Computed values

Task: estimate the PBEsol+DMFT result for Fe5Co2Ni [Cmm2] (+1% [100] uniaxial strain).
Answer: largest lasting moment of a d shell in the paramagnet 1.903 μB and largest instantaneous moment of a d shell 2.401 μB

Task: estimate the PBEsol+DMFT result for CuNiAl12 [R-3].
Answer: largest lasting moment of a d shell in the paramagnet 0.047 μB, largest instantaneous moment of a d shell 0.990 μB and mass enhancement of the quasiparticles 1.036

Q: What does PBEsol+DMFT give for Ir2Ni [Cmcm]?
A: The largest lasting moment of a d shell in the paramagnet is 0.144 μB, the largest instantaneous moment of a d shell is 1.063 μB and the mass enhancement of the quasiparticles is 1.215.

Task: estimate the PBEsol+DMFT result for C4H24Cl2N8NiO8Te4 [P-1].
Answer: largest lasting moment of a d shell in the paramagnet 1.386 μB and largest instantaneous moment of a d shell 1.591 μB